DFT results

* one Cs atom on a free-standing 1H-WSe2 sheet with a WSe3 vacancy complex cut from the top side, three Se neighbours of the missing W being absent, binding site reached from above the sheet: r2SCAN+rVV10 (remark: this method missed its lab check) height above the sheet's mid-plane 3.56 Å
* one S atom interacting with a free-standing 1H-WSe2 monolayer containing one V_Se on its top face, landing geometry for approach from above: r2SCAN+rVV10 height above the sheet's mid-plane 1.49 Å, Bader charge of S -0.77 e, magnetic moment in the PAW sphere of S 0.00 μB, shortest distance from the guest S to the sheet's W 2.40 Å, largest displacement of an atom of the sheet 0.14 Å, net spin moment 0.00 μB
* isolated Sc atom on defective free-standing ML 1T-HfS2 (one V_S, upper S sublayer), binding site reached from above the sheet: r2SCAN+rVV10 (remark: this method missed its lab check) height above the sheet's mid-plane 2.37 Å
* individual Sc atom on a free-standing 1H-MoSe2 monolayer in which O occupies one Se site of the upper Se plane, adsorbed from below: r2SCAN+rVV10 (remark: this method missed its lab check) height above the sheet's mid-plane -3.08 Å